First-principles data

PbBiO$_2$(IO$_3$) (space group Aem2) by r2SCAN+rVV10 → G-modulus 17 GPa, Young's modulus of elasticity 45 GPa
barium hafnium titanium oxide Ba$_2$HfTiO$_6$ (space group Fm$\bar{3}$m), neutral O vacancy defect, O-rich chemical potentials by r2SCAN+U → energy of formation 6.6 eV
neodymium copper oxide Nd$_3$CuO$_6$ (space group P2/m), (110) facet by r2SCAN (remark: 4f levels left out) → ionization potential 5.7 eV
intermetallic HfTaCo$_3$Ga (space group Cmc2$_1$) by r2SCAN → formation energy from the elements -0.2 eV atom⁻¹
cesium copper aluminum selenide CsCuAl$_2$Se$_4$ (space group Ima2), (101) facet by r2SCAN (remark: may be polar) → surface energy σ 0.3 J/m^2
CsCuWTe4 (space group I-4) by r2SCAN+rVV10 → bulk modulus B$_0$ 19 GPa
CsBa$_2$La$_{11}$Cu$_{20}$Au$_4$ (space group R$\bar{3}$m) by PBEsol → atomic volume 23 A^3/atom
intermetallic Er$_3$Pt$_4$ (space group R$\bar{3}$) by r2SCAN → atomic volume 20 A^3/atom
potassium copper tin oxide K$_2$Cu$_3$SnO$_6$ (space group P$\bar{3}$m1), (0001) facet by r2SCAN+U+rVV10 → ionization potential 1.4 eV
intermetallic MgPdAu$_6$(111) surface (space group Fm$\bar{3}$m), slab: large by BEEF-vdW, on RPBE's structures → BEEF-vdW hydrogen adsorption energy E$_{ads}$ 0.26 eV, adsorption energy ΔE$_{ads}$ of CO calculated with the BEEF-vdW functional -0.89 eV, BEEF-vdW adsorption energy of H relative to that of CO 1.15 eV
strontium lead sulfide SrPbS$_2$ (space group R$\bar{3}$m), (10$\bar{1}$1) facet by r2SCAN+rVV10 → surface energy σ 0.6 J/m^2
lithium silver fluoride LiAgF$_4$ (space group Cmc2$_1$) by r2SCAN+rVV10 → formation energy from the elements -1.9 eV atom⁻¹